DFT results

At the r2SCAN level, an O atom (bonded to 2 Ga and 2 Zn; 2.87 Å from the defect) at interstitial H (charge -1; as H on metal; nearest metals Ga at 1.6 Å, Ga at 2.9 Å, Ga at 3.1 Å, In at 3.2 Å and In at 3.2 Å) in amorphous InGaZnO_x (In/Ga/Zn molar ratio 1/4/1) (remark: such values missed their lab check; a learned potential made the glass; usually not the lowest form at this charge; includes a lasting rearrangement of the glass) shows a ¹⁷O C_Q of 2.72 MHz and an electric-field-gradient (EFG) asymmetry η of 0.50.
At the LAK on r²SCAN geometries level, an O atom (bonded to 2 In and 1 Ga at 1.91 to 2.15 Å) in amorphous InGaZnO_x (In/Ga/Zn molar ratio 2/1/1) (quenched sample no. 4, free of defects) (remark: such values missed their lab check; a learned potential made the glass) shows a ¹⁷O C_Q of 5.41 MHz.
At the r2SCAN level, an O atom (bonded to 2 In and 1 Zn; 3.96 Å from the defect) at interstitial H (charge +1; as a hydroxyl; nearest metals Zn at 2.7 Å, Zn at 2.7 Å, Zn at 2.7 Å, Zn at 3.5 Å and In at 3.8 Å) in reduced-density amorphous InGaZnO4 (ρ = 5.24 g cm⁻³) (remark: such values missed their lab check; a learned potential made the glass) shows a ¹⁷O C_Q of 3.79 MHz and an electric-field-gradient (EFG) asymmetry η of 0.61.
According to r2SCAN, an O atom (bonded to 1 Ga and 2 Zn; 1.97 Å from the defect) at interstitial H (charge +1; as a hydroxyl; nearest metals Zn at 2.3 Å, Zn at 2.4 Å, Ga at 2.5 Å, Zn at 2.5 Å and Zn at 2.6 Å) in amorphous Ga-Zn oxide (Ga:Zn = 1:2) (remark: such values missed their lab check; a learned potential made the glass) has a ¹⁷O C_Q of 4.82 MHz and an electric-field-gradient (EFG) asymmetry η of 0.85.
At the HSE06 on r²SCAN geometries level, an O atom (bonded to 3 Ga; 2.74 Å from the defect) at an O vacancy holding one H (charge -1; as H on metal; the missing O was bonded to 1 In and 3 Ga; nearest metals Ga at 1.8 Å, Ga at 2.2 Å, In at 2.2 Å, Ga at 2.4 Å and Ga at 3.0 Å) in amorphous In-Ga-Zn oxide (In:Ga:Zn = 1:3:2) (remark: such values missed their lab check; a learned potential made the glass; metals trap two of the electrons, and in HSE06 such forms are almost never as stable as charge +1; includes a lasting rearrangement of the glass) shows a ¹⁷O C_Q of 6.28 MHz.
At the r2SCAN level, an O atom (bonded to 4 Zn; 3.63 Å from the defect) at interstitial H (charge -1; as H on metal; nearest metals Zn at 1.6 Å, Zn at 1.7 Å, Zn at 2.4 Å, Zn at 2.6 Å and Zn at 3.1 Å) in amorphous In-Zn-O with In:Zn = 1:5 (remark: such values missed their lab check; a learned potential made the glass; usually not the lowest form at this charge) shows a ¹⁷O C_Q of 1.45 MHz and an electric-field-gradient (EFG) asymmetry η of 0.86.
At the LAK on r²SCAN geometries level, an O atom (bonded to 1 In, 2 Ga and 1 Zn; 2.73 Å from the defect) at an O vacancy (charge +2; the missing O was bonded to 2 In and 2 Zn; nearest metals In at 2.0 Å, Zn at 2.4 Å, In at 2.7 Å, Zn at 2.8 Å and In at 3.4 Å) in amorphous In-Ga-Zn oxide (In:Ga:Zn = 4:1:1) (remark: such values missed their lab check; a learned potential made the glass; includes a lasting rearrangement of the glass) shows a ¹⁷O C_Q of 1.93 MHz.
According to r2SCAN, an O atom (bonded to 2 In, 1 Ga and 1 Zn; 2.80 Å from the defect) at interstitial H (charge -1; as a hydroxyl; nearest metals Zn at 2.5 Å, Ga at 2.5 Å, In at 2.8 Å, Zn at 2.8 Å and In at 3.0 Å) in amorphous InGaZnO_x (In/Ga/Zn molar ratio 2/2/1) (remark: such values missed their lab check; a learned potential made the glass; metals trap two of the electrons, and in HSE06 such forms are almost never as stable as charge +1) has a ¹⁷O C_Q of 2.80 MHz and an electric-field-gradient (EFG) asymmetry η of 0.69.
According to HSE06 on r²SCAN geometries, an O atom (bonded to 1 In and 2 Ga; 2.72 Å from the defect) at an O vacancy holding one H (charge +1; as H on metal; the missing O was bonded to 1 In and 2 Ga; nearest metals Ga at 1.8 Å, Ga at 2.2 Å, In at 2.5 Å, Ga at 2.8 Å and In at 3.6 Å) in amorphous In-Ga-O with In:Ga = 1:1 (remark: such values missed their lab check; a learned potential made the glass) has a ¹⁷O C_Q of 5.11 MHz.
At the LAK on r²SCAN geometries level, an O atom (bonded to 1 In and 2 Ga at 1.83 to 2.37 Å) in amorphous In-Ga-Zn oxide (In:Ga:Zn = 2:1:2) (defect-free, quenched sample 3) (remark: such values missed their lab check; a learned potential made the glass) shows a ¹⁷O C_Q of 5.20 MHz.
According to HSE06 on r²SCAN geometries, an O atom (neighbours Zn at 1.97 Å (which has 3 O), In at 2.12 Å (5 O), In at 2.23 Å (5 O), In at 2.27 Å (6 O); 2.7 Å from the defect) at an O vacancy (charge +2; the missing O was bonded to 2 In and 2 Zn; nearest metals Zn at 2.3 Å, In at 2.5 Å, In at 2.7 Å, Zn at 3.1 Å and Zn at 3.2 Å) in amorphous In-Zn-O with In:Zn = 1:1 (remark: such values missed their lab check; a learned potential made the glass) has a ¹⁷O C_Q of -2.23 MHz and an electric-field-gradient (EFG) asymmetry η of 0.32.
At the r2SCAN level, an O atom (bonded to 3 Ga; 2.87 Å from the defect) at an O vacancy holding two H (charge 0; as two H on metals; the missing O was bonded to 1 Ga and 3 Zn; nearest metals Ga at 1.9 Å, Zn at 2.0 Å, Zn at 2.0 Å, Zn at 2.3 Å and Ga at 3.4 Å) in amorphous InGaZnO_x (In/Ga/Zn molar ratio 1/3/6) (remark: such values missed their lab check; a learned potential made the glass) shows a ¹⁷O C_Q of 6.04 MHz and an electric-field-gradient (EFG) asymmetry η of 0.37.
At the LAK on r²SCAN geometries level, an O atom (bonded to 3 In and 1 Zn at 1.92 to 2.23 Å) in amorphous In-Zn oxide (In:Zn = 2:1) (defect-free, quenched sample 2) (remark: such values missed their lab check; a learned potential made the glass) shows a ¹⁷O C_Q of -1.80 MHz.
According to HSE06 on r²SCAN geometries, an O atom (bonded to 4 In; 2.57 Å from the defect) at an O vacancy holding two H (charge 0; as two H on metals; the missing O was bonded to 4 In; nearest metals In at 1.9 Å, In at 2.2 Å, In at 2.4 Å, In at 2.4 Å and Ga at 3.4 Å) in amorphous InGaZnO_x (In/Ga/Zn molar ratio 3/1/2) (remark: such values missed their lab check; a learned potential made the glass) has a ¹⁷O C_Q of -1.83 MHz.
At the r2SCAN level, an O atom (bonded to 3 Ga at 1.85 to 1.90 Å) in amorphous Ga-Zn-O with Ga:Zn = 5:1 (quenched sample no. 1, free of defects) (remark: such values missed their lab check; a learned potential made the glass) shows a ¹⁷O C_Q of 6.33 MHz and an electric-field-gradient (EFG) asymmetry η of 0.26.
According to HSE06 on r²SCAN geometries, an O atom (bonded to 1 In and 2 Zn; 2.93 Å from the defect) at interstitial H (charge -1; as H on metal; nearest metals Zn at 1.7 Å, Zn at 1.7 Å, Zn at 2.7 Å, In at 2.9 Å and Zn at 3.0 Å) in amorphous InGaZnO_x (In/Ga/Zn molar ratio 1/1/2) (remark: such values missed their lab check; a learned potential made the glass; usually not the lowest form at this charge) has a ¹⁷O C_Q of 6.00 MHz.
At the LAK on r²SCAN geometries level, an O atom (neighbours Ga at 1.81 Å (which has 4 O), Zn at 1.92 Å (4 O), In at 2.23 Å (5 O); 3.45 Å from the defect) at an O vacancy (charge 0; the missing O was bonded to 2 In and 2 Zn; nearest metals In at 1.7 Å, In at 2.2 Å, Zn at 2.2 Å, Zn at 2.6 Å and In at 3.4 Å) in amorphous InGaZnO_x (In/Ga/Zn molar ratio 4/2/3) (remark: such values missed their lab check; a learned potential made the glass) shows a ¹⁷O C_Q of 4.76 MHz and an electric-field-gradient (EFG) asymmetry η of 0.16.
According to r²SCAN with semicore states, an O atom (bonded to 2 In and 2 Zn at 1.92 to 2.21 Å) in amorphous InGaZnO_x (In/Ga/Zn molar ratio 5/1/3) (quenched sample no. 1, free of defects) (remark: such values missed their lab check; a learned potential made the glass) has a ¹⁷O C_Q of 1.16 MHz.
According to HSE06 on r²SCAN geometries, an O atom (bonded to 2 In and 1 Ga; 3.67 Å from the defect) at interstitial H (charge +1; as a hydroxyl; nearest metals In at 2.3 Å, Zn at 2.5 Å, In at 2.6 Å, Zn at 3.0 Å and In at 3.1 Å) in amorphous InGaZnO_x (In/Ga/Zn molar ratio 2/1/3) (remark: such values missed their lab check; a learned potential made the glass) has a ¹⁷O C_Q of 5.65 MHz.
According to LAK on r²SCAN geometries, an O atom (bonded to 4 In at 2.15 to 2.23 Å) in amorphous In-Ga-Zn oxide (In:Ga:Zn = 3:1:1) (defect-free, quenched sample 4) (remark: such values missed their lab check; a learned potential made the glass) has a ¹⁷O C_Q of 1.83 MHz.
At the r2SCAN level, an O atom (bonded to 4 In; 2.82 Å from the defect) at interstitial H (charge +1; as a hydroxyl; nearest metals In at 2.5 Å, In at 2.6 Å, In at 2.8 Å, In at 2.9 Å and In at 2.9 Å) in amorphous InGaZnO_x (In/Ga/Zn molar ratio 10/1/1) (remark: such values missed their lab check; a learned potential made the glass; the structure isn't a minimum in HSE06; includes a lasting rearrangement of the glass) shows a ¹⁷O C_Q of -2.65 MHz and an electric-field-gradient (EFG) asymmetry η of 0.72.
At the r2SCAN level, an O atom (bonded to 2 In and 2 Ga; 3.40 Å from the defect) at an O vacancy (charge 0; the missing O was bonded to 3 In and 1 Ga; nearest metals In at 1.7 Å, In at 2.0 Å, Ga at 2.2 Å, In at 2.7 Å and Ga at 3.3 Å) in amorphous In-Ga-O with In:Ga = 2:1 (remark: such values missed their lab check; a learned potential made the glass; includes a lasting rearrangement of the glass) shows a ¹⁷O C_Q of -2.18 MHz and an electric-field-gradient (EFG) asymmetry η of 0.37.
According to r2SCAN, an O atom (neighbours Ga at 1.83 Å (which has 4 O), Ga at 1.87 Å (4 O), In at 2.27 Å (6 O); 2.13 Å from the defect) at an O vacancy (charge +2; the missing O was bonded to 1 In and 2 Ga; nearest metals Ga at 2.0 Å, Ga at 2.1 Å, In at 2.2 Å, Ga at 3.2 Å and In at 3.2 Å) in amorphous In-Ga oxide (In:Ga = 3:1) (remark: such values missed their lab check; a learned potential made the glass) has a ¹⁷O C_Q of 5.33 MHz and an electric-field-gradient (EFG) asymmetry η of 0.39.
At the HSE06 on r²SCAN geometries level, an O atom (bonded to 2 In, 1 Ga and 1 Zn; 3.89 Å from the defect) at interstitial H (charge +1; as a hydroxyl; nearest metals Zn at 2.5 Å, Zn at 2.6 Å, In at 2.7 Å, In at 3.0 Å and Zn at 3.3 Å) in amorphous InGaZnO_x (In/Ga/Zn molar ratio 5/1/6) (remark: such values missed their lab check; a learned potential made the glass; the sign means little, as η is near 1) shows a ¹⁷O C_Q of -3.03 MHz.